First-principles data

1. Mo3Co3Al2 (space group R32), at 4 GPa: DFT-PBEsol (remark: without LO-TO splitting) top zone-centre optical mode 349 cm⁻¹
2. RhCoP (space group F-43m): SCAN+rVV10 E_form -0.63 eV/atom
3. TaSnSSe3 (space group P3m1), shear strain of +4.5% between the [11-20] and [1-100] directions: r²SCAN+D3(BJ)-ATM DOS within ~0.2 eV of EF 0.361 states/eV per atom, strain energy per atom 7.355 meV atom⁻¹, τ 2.201 GPa
4. HfSn2Te6 (space group P-3m1): HSE06+D3(BJ) mean atomic volume 29.5 A^3/atom